DFT results

Te at the I position in La5Sn3I in P6_3/mcm (1 in 4) was studied in DFT-PBEsol, where its substitutional energy equals -0.17 eV.
Within DFT-HSE06, Au substituting for Ta in double perovskite Sr2AlTaO6 in Fm-3m (1 in 4) is found to have a substitutional energy of 12.98 eV.
Al at the Mg position in MgVO3 in Cmcm (1 in 6) was studied in DFT-PBEsol, where its substitutional energy equals 0.89 eV.
Al at the Si position in ordered Si0.5Ge0.5O2 in Cmmm (1 in 4) was studied in DFT-r2SCAN (remark: doubtful: it includes the strain energy of another functional's geometry), where its substitutional energy equals 0.88 eV.
Cs substituting for Rb (site 1 of 2) in Rb2Mo3As3 in P-6m2 (1 in 8) was studied in DFT-r2SCAN, where its substitutional energy equals -0.09 eV.
Within DFT-r2SCAN, S at the Te position in Cd3HgSe2Te2 in Cmm2 (1 in 8) is found to have a substitutional energy of -0.38 eV.
Within GAM, Au at the Zn position in TiZnIn2 in P4/mmm (1 in 8) (remark: doubtful: it includes the strain energy of another functional's geometry) is found to have a substitutional energy of -0.36 eV.
Y substituting for Ti in L12 TiIr3 in Pm-3m (1 in 8) was studied in SevenNet-l3i5 (machine-learned potential), where its substitutional energy equals 1.30 eV.
Within DFT-r2SCAN, Ca substituting for Ta (site 2 of 2) in 6R-TaS2 in R3m (1 in 8) (remark: doubtful: it includes the strain energy of another functional's geometry) is found to have a substitutional energy of 1.10 eV.
Ru at the Co position (site 1 of 4) in Sc3Co8Sn in P3m1 (1 in 24) was studied in DFT-PBEsol, where its substitutional energy equals -0.03 eV.
Cd substituting for Au in Au4Ag in C2/m (1 in 24) was studied in DFT-r2SCAN, where its substitutional energy equals -0.48 eV.
Al substituting for Mg in MgTiGa2 in P4/mmm (1 in 8) was studied in r2SCAN+D3(BJ)-ATM (remark: doubtful: it includes the strain energy of another functional's geometry), where its substitutional energy equals -0.14 eV.
N at the C position in Ni3AuC in Pm-3m (1 in 7) was studied in r2SCAN+rVV10, where its substitutional energy equals -0.87 eV.
Mg at the Be position (site 2 of 2) in Be2SnSiAs4 in I-4 (1 in 10) was studied in SevenNet-l3i5 (machine-learned potential), where its substitutional energy equals -0.22 eV.
Sr at the Y position in B2 YAl (1 in 16) was studied in DFT-r2SCAN, where its substitutional energy equals 1.08 eV.
Within DFT-r2SCAN, Pb at the Au position (next to 9 Au and 3 Sn) in Au5Sn in R32 (1 in 20) (remark: doubtful) is found to have a substitutional energy of 0.21 eV.
Br substituting for Cl in LuH2O2Cl in Pnma (1 in 8) was studied in DFT-r2SCAN, where its substitutional energy equals 0.59 eV.
S at the Te position in ordered GaTe0.25Se0.75 in Pmn2_1 (1 in 4) was studied in HSE06+D3(BJ) (remark: doubtful: it includes the strain energy of another functional's geometry), where its substitutional energy equals -0.96 eV.
Pt at the Ru position in Mg3Ru2Ga3 in P-62m (1 in 6) was studied in DFT-HSE06, where its substitutional energy equals -0.93 eV.
Se at the S position in Ag3SF2 in C2/m (1 in 5) was studied in r2SCAN-L (remark: doubtful: it includes the strain energy of another functional's geometry), where its substitutional energy equals 0.23 eV.
Within PET-MAD-S 1.6+D3(BJ) (machine-learned potential), vanadium at the Pb position in LiGaPb2O6 in P-31m (1 in 6) is found to have a substitutional energy of -5.30 eV.
Within DFT-PBEsol, Cd at the Mg position in BaCaMgAu2 in I-4m2 (1 in 5) is found to have a substitutional energy of -0.09 eV.
Li at the Mo position in WC-type MoC (1 in 18) was studied in DFT-r2SCAN, where its substitutional energy equals 3.74 eV.
Within SCAN+rVV10, Sb at the Ge position in BaZrGeO5 in C2/c (1 in 4) (remark: doubtful: it includes the strain energy of another functional's geometry) is found to have a substitutional energy of 2.81 eV.
Ga substituting for Al (site 6 of 9) in Pt4Cu2Al9 in P3m1 (1 in 27) was studied in DFT-HSE06, where its substitutional energy equals 0.40 eV.
Mg at the In position (site 2 of 4) in In4GaAlSb6 in Pmm2 (1 in 8) was studied in r2SCAN+rVV10 (remark: doubtful), where its substitutional energy equals -0.53 eV.
As at the Au position in NiAuTe4 in P2/m (1 in 4) was studied in DFT-PBEsol, where its substitutional energy equals 0.25 eV.
Mn at the Ge position in ilmenite-type ZnGeO3 (1 in 8) was studied in SOGGA (remark: doubtful: it includes the strain energy of another functional's geometry), where its substitutional energy equals 0.21 eV.
Within MACE-MPA-0 (machine-learned potential), Mo at the Ni position in CuAu-type NiPt (1 in 16) is found to have a substitutional energy of -0.84 eV.
Within DFT-r2SCAN, Si substituting for Sn in BaAu2AlSn in Cmme (1 in 6) is found to have a substitutional energy of 0.79 eV.
Within SevenNet-l3i5 (machine-learned potential), Co at the Ir position in Sc2IrAg in P4/mmm (1 in 8) is found to have a substitutional energy of 1.55 eV.
Within DFT-HSE06, In at the Ti position in a sheet of TiPtSe4 (1 in 6) (remark: doubtful: it includes the strain energy of another functional's geometry) is found to have a substitutional energy of 3.36 eV.